{"formula": "the reaction TiCpCl3* + H* → TiCpCl2* + HCl* on Si/Ti-terminated Ti5Si3(0001)", "xc": "harmonic transition-state theory on rev-vdW-DF2", "remark": "this method missed its lab check on barriers; the program warned about an electronic state; the path's real top is probably higher; only an estimate, as no saddle converged", "log10 of the forward rate coefficient in s⁻¹ per surface site at 200 °C, for unit coverages of the reactants": -4.1, "log10 of the forward rate coefficient in s⁻¹ per surface site at 300 °C, for unit coverages of the reactants": -0.9, "log10 of the forward rate coefficient in s⁻¹ per surface site at 400 °C, for unit coverages of the reactants": 1.3}
{"formula": "free-standing (111) slab of polar orthorhombic (Pca21) Hf₀.₅Zr₀.₅O₂ with 6 cation layers", "case": "polar axis c, Hf and Zr in alternate planes, with 1 × (OH⁻ added on the positive face and H⁺ added on the negative face), doped with 1 Ge for Hf per 45 Å² cell, dopants in the outermost cation layer at the polarization's negative face", "xc": "LDA on r²SCAN+rVV10 geometries", "remark": "not checked against measurements; includes a lasting rearrangement of the host", "energy of solution of germanium from rutile GeO₂, forming monoclinic HfO₂ [eV per Ge]": 0.544}
{"formula": "tetragonal P42/nmc Hf₀.₅Zr₀.₅O₂ with Y substituting 12.5% of the cation sites and F substituting 6.25% of the anion sites", "case": "stress-free, one quasi-random Hf14Zr14Y4O60F4 cell", "xc": "r²SCAN+rVV10", "effective number of nearest neighbors of Y": 7.6, "average bond length of Y [Å]": 2.306, "effective number of nearest neighbors of Hf": 6.6, "average bond length of Hf [Å]": 2.136, "effective number of nearest neighbors of Zr": 6.7, "average bond length of Zr [Å]": 2.151}
{"formula": "(0001) face of α-quartz SiO₂, 9.7 geminal silanols per nm², modified by replacing OH with Cl (6.3 per nm²)", "case": "recoil ejection of SiCl2 from the surface, kick along the outward normal to the group SiCl2 as a whole, which has 2 Si-O bonds to the surface and whose Si lies 3.86 Å below the highest atom, 1.44 nm² cell at 0 K", "xc": "HSE06 on r²SCAN geometries", "remark": "not checked against measurements", "unrelaxed removal energy of neutral SiCl₂ (all atoms fixed) [eV]": 9.93}
{"formula": "In-Ga-Zn oxide (amorphous, 2:1:3 metal atomic ratio)", "case": "O atom (bonded to 2 In, 1 Ga and 1 Zn; 3.05 Å from the defect) at an O vacancy (charge +2; the missing O was bonded to 2 In and 2 Zn; nearest metals In at 2.3 Å, In at 2.6 Å, Zn at 2.7 Å, Zn at 3.0 Å and Zn at 3.1 Å)", "xc": "DFT (r2SCAN)", "remark": "such values missed their lab check; a learned potential made the glass", "¹⁷O quadrupole coupling constant (C_Q) [MHz]": -2.99, "η_Q": 0.65}
{"formula": "ligand redistribution SiBr(CH₃)₃(g) + Al(CH₃)₃(g) → Si(CH₃)₄(g) + Al(CH₃)₂Br(g)", "xc": "r²SCAN-D4//ωB97X-D3(BJ)", "remark": "not checked against measurements", "H(products) − H(reactants) at 298 K [kJ mol⁻¹]": -63.9}
{"formula": "sapphire (aluminum oxide)", "case": "complex of a substitutional C impurity at the Al site and a substitutional La impurity at the Al site, charge 0, C1 symmetry, local vibrational mode: the 2nd highest of 3", "xc": "RPBE at r²SCAN's lattice", "remark": "its lab check passed, but had no case like this", "harmonic vibrational wavenumber [1/cm]": 1134}
{"formula": "gaseous S(OiPr)2", "case": "name: diisopropoxosulfur", "xc": "ωB97X-D3(BJ)", "S Hirshfeld charge [e]": 0.12, "Hirshfeld charge on each isopropoxo ligand [e]": -0.06}
{"formula": "hexagonal lanthana", "sg": "#164", "case": "complex of a substitutional Hf impurity at the La site and a substitutional Sr impurity at the La site, in its lowest form at each charge", "xc": "hybrid DFT (HSE06)", "remark": "unreliable, as a carrier is only weakly bound; depends on the cell's size; not checked against measurements", "slope of defect formation energy vs. (001) biaxial tensile strain, charge state -2, Fermi level at VBM [meV/%]": -44, "dE_f/dε for uniaxial stress ∥ [100] (ε > 0 in tension, q = -2, E_F = E_VBM, min. over orientations) [meV/%]": -14, "max. dE_f/dε over orientations (uniaxial stress ∥ [100], tensile ε > 0, q = -2, E_F = E_VBM) [meV/%]": -2}
{"formula": "free-standing (010) slab of polar orthorhombic (Pca21) HfO₂ with 6 cation layers", "case": "polar axis c, 2×1 cell, bare, doped with 2 Y for Hf and 1 O vacancy per 53 Å² cell, dopants in the outermost cation layer at the face with the higher vacuum level before doping", "xc": "r²SCAN+rVV10", "remark": "not checked against measurements", "solution energy relative to bixbyite Y₂O₃ and monoclinic HfO₂ [eV per Y]": -0.239, "ΔE_vac(doped) − ΔE_vac(undoped), both taken as the originally higher-E_vac face minus the originally lower one [eV]": -1.79}
{"formula": "reaction Rh(EtCp)(chd)(g) + 7/2 N2H4(g) → Rh(s) + C6H6(g) + 7 HCN(g) + 9 H2(g)", "case": "chd: 1,3-cyclohexadiene", "xc": "optB88-vdW//rev-vdW-DF2", "remark": "this method missed its lab check, putting depositions too far uphill", "electronic energy change of the reaction, ΔE [eV]": 7.65, "reaction free energy at 200 °C with each gas at 1 bar [eV]": -3.16, "reaction free energy at 300 °C with each gas at 1 bar [eV]": -4.91, "reaction free energy at 400 °C with each gas at 1 bar [eV]": -6.68}
{"formula": "HfZrO4", "sg": "Pc", "case": "Sr on Hf's site next to Ta on Hf's site, polar orthorhombic phase, Hf and Zr in alternate (001) planes, charge 0, spin 1/2, about C1 symmetry, nucleus: O with 1 Hf at 2.08 Å, 1 O at 2.08 Å, 1 Zr at 2.10 Å and 1 Sr at 2.33 Å, with the most spin", "xc": "DD-PBE0 on HSE06 geometries", "remark": "this charge is never the stable one", "Fermi contact hyperfine coupling a_iso of ¹⁷O [MHz]": -51.0, "axial component of the ¹⁷O hyperfine tensor, (A∥ − A_iso)/2 [MHz]": -94.5, "¹⁷O quadrupole coupling constant [MHz]": -9.73, "spin density integrated over the atom's Voronoi cell [electrons]": 0.584}
{"formula": "bare (0001)-oriented β-Si₃N₄ surface", "case": "Cl atom (bonded to Si; Cl-Si 2.09 Å; one of 2 alike) of intact adsorbed Si2Cl6, coverage 0.67 per nm²", "xc": "PBEsol ΔSCF on r²SCAN+rVV10 geometries", "remark": "not checked against measurements; the surface is metastable, as it has a lower form; partly dissociated, with a bond stretched by over 18%; at best metastable, as a reacted form is lower", "chemical shift ΔE_b of the chlorine 2p3/2 binding energy relative to chlorine bonded to silicon in Si₂Cl₆ vapour [eV]": -1.68}
{"formula": "bare Ir(111) slab", "case": "N atom (bonded to 2 C and W, and to Ir of the surface; one of 2 alike) of intact adsorbed W(NtBu)2(NMe2)2, coverage 0.63 per nm²", "xc": "RPBE ΔSCF on r²SCAN+rVV10 geometries", "remark": "its lab check passed, but had no case like this", "BE(N 1s) relative to the Fermi edge with single-line experimental calibration [eV]": 398.38}
{"formula": "OH-covered monoclinic HfO₂(1̄11) (2.3 terminal OH nm⁻², 2.3 bridging OH nm⁻²)", "case": "band of the symmetric C-H stretch of CH3 bonded to In (2 modes per cell) at the reacting site after the step O-H* + InMe3 → O-InMe2* + CH4, 1.3 nm² cell", "xc": "r²SCAN+rVV10", "remark": "noisy force constants; the product may have lower forms", "bond-parallel Cartesian force constant k_∥ between the two bonded atoms [eV/Å²]": 30.2}
{"formula": "interstitial H in amorphous In-Zn-O with an In/Zn atomic ratio of 2/1", "case": "Fermi level at the conduction band minimum, against ½H2", "xc": "HSE06 (relaxed in HSE06)", "remark": "a learned potential made the glass; the activation energy is too high, to judge by measurements", "spread (σ) between samples of the lowest formation energy plus long-range migration barrier, charge +1 [eV]": 0.10}
{"formula": "amorphous In-Ga-Zn oxide (In:Ga:Zn = 2:3:1)", "case": "O atom (bonded to 1 In and 2 Ga; 3.29 Å from the defect) at an O vacancy holding one H (charge +1; as H on metal; the missing O was bonded to 2 In and 2 Ga; nearest metals Ga at 1.9 Å, Ga at 2.4 Å, In at 2.4 Å, In at 2.8 Å and In at 3.4 Å)", "xc": "DFT (r2SCAN)", "remark": "such values missed their lab check; a learned potential made the glass", "¹⁷O quadrupole coupling constant (C_Q) [MHz]": 5.49, "η_Q": 0.52}
{"formula": "wurtzite gallium nitride", "sg": "#186", "case": "complex of a substitutional As impurity at the N site and a substitutional P impurity at the N site, charge +1, C1 symmetry, local vibrational mode: the highest of 3, in a phonon gap", "xc": "HSE06 at r²SCAN's lattice", "remark": "its lab check passed, but had no case like this", "harmonic vibrational wavenumber [1/cm]": 474}
{"formula": "bixbyite indium(III) oxide", "sg": "#206", "case": "substitutional Rh impurity at the In site, on the In site with 6 O neighbours at a mean 2.18 Å, net spin 1 μB at charge +1 and 0 μB at charge 0", "xc": "HISS", "remark": "such values missed their lab check", "free-to-bound emission linewidth at 0 K (electron capture in charge state +1) [eV]": 0.50}
{"formula": "the reactant complex of the gas-phase protolysis WBr5 + CH3SH → W(CH3S)Br4 + HBr", "case": "doublet", "xc": "r²SCAN-D4//ωB97X-D3(BJ)", "remark": "not checked against measurements; strong spin-orbit coupling is left out", "298 K enthalpy referenced to the isolated reactants [kJ mol⁻¹]": -67.7}
{"formula": "amorphous In-Ga-Zn oxide (In:Ga:Zn = 1:4:1)", "case": "defect-free", "xc": "DFT (r2SCAN)", "remark": "such values missed their lab check, which had only other elements; a learned potential made the glass", "per-sample mean magnitude of the ¹¹⁵In nuclear quadrupole coupling constant C_Q, averaged across 8 quenched samples [MHz]": 199, "average magnitude of the ¹¹⁵In quadrupole coupling constant C_Q, lowest of 8 melt-quenched structures [MHz]": 168, "mean ¹¹⁵In NQCC magnitude (C_Q, highest of 8 quenched configurations) [MHz]": 226, "1σ spread in mean magnitude of C_Q for ¹¹⁵In between 8 independently quenched samples [MHz]": 21}
{"formula": "Hf₀.₅Zr₀.₅O₂:Y (Pca2₁, 12.5% cation-site substitution, 3.12% of O sites vacant for charge balance)", "case": "clamped to the polar phase's (001) plane at -2% biaxial strain, in its own lowest orientation, one quasi-random Hf14Zr14Y4O62 cell", "xc": "HSE06 on r²SCAN+rVV10 geometries", "remark": "not checked against measurements", "energy referenced to the polar Pca21 film [meV per formula unit]": -26.8}
{"formula": "vitreous La₂Si₂O₇", "case": "reaction La-O + NH3 → La-NH2 + H-O of one molecule with one La-O bond, at one 2.68 Å bond picked as typical, with the attacked La bonded to 7 O, and the leaving O to 1 Si and 3 La at angles of 88°, 102° and 105° to the bond", "xc": "r²SCAN on r²SCAN+rVV10 geometries", "remark": "not checked against measurements; a learned potential made the glass; other bonds change too; the search is unsure in glasses with a metal; includes a lasting rearrangement of the glass", "pre-reaction complex (PRC) formation energy from the free gas molecule and the empty glass host [eV]": 1.22}
{"formula": "adsorbate-free Nb(110) surface", "case": "ordered monolayer of the carboxylic acid C19H38O2 (R-COOH → RCOO* + ½ H2, R = octadecyl), 4.34 molecules per nm², 1 per cell", "xc": "rev-vdW-DF2", "remark": "this kind of calculation missed its lab check; a carboxylate has bent over, and binds through its carbon too", "monolayer thickness d between the uppermost atoms of the uncoated substrate and of the molecules, neglecting H [Å]": 20.1}